DFT results

Compound & Case & Theory & Remark & Result \\
\hline
hydroxylated α-Al2O3(1-102), with 4.1 terminal OH and 4.1 bridging OH per nm², after replacing 5.8 OH per nm² by Br & removal of one surface atom as AlBr3(g), periodic surface cell, 1.22 nm² in area & HSE06//r²SCAN+rVV10 & not checked against measurements; a rebuilt layer, which a real surface needn't reach; an upper bound; the starting surface has a lower form & energy required for removal at the least strongly held site found, any ligands being taken from the surface 3.07 eV \\
the product complex of the gas-phase ligand exchange SiH(N(CH3)2)3 + Al(CH3)3 → SiH(CH3)(N(CH3)2)2 + Al(N(CH3)2)(CH3)2 & singlet & ωB97M-V//ωB97X-D3(BJ) & not checked against measurements & ΔH_298 with respect to the isolated reactants -116.9 kJ/mol \\